DFT results

| crystal | case | method | remark | C_Q (e²qQ/h) of ⁶⁷Zn [MHz] |
|---|---|---|---|---|
| InGaZnO4 (amorphous) | Zn atom (bonded to 4 O; 3.33 Å from the defect) at interstitial H (charge -1; as a hydroxyl; nearest metals Ga at 2.4 Å, Zn at 2.6 Å, In at 2.8 Å, Ga at 3.1 Å and Zn at 3.3 Å) | LAK on r2SCAN geometries | such values missed their lab check; a learned potential made the glass; metals trap two of the electrons, and in HSE06 such forms are almost never as stable as charge +1; includes a lasting rearrangement of the glass | 28.3 |